Simulation summary

At the HSE06 level, CsGaO2 [Fd-3m, No. 227] (remark: doubtful: it includes the strain energy of another functional's geometry) shows a formation energy of -1.83 eV per atom. According to r2SCAN+SOC, Al4PtSi [P4/mmm, No. 123] has a formation energy of -0.51 eV per atom. According to PBEsol+D3(BJ), ordered Hg0.5Cd0.5S [R3m, No. 160] has a formation energy of -0.47 eV per atom. At the PET-OMat-S (machine-learned potential) level, Ta2P [Pnma] shows a formation energy of -0.68 eV per atom.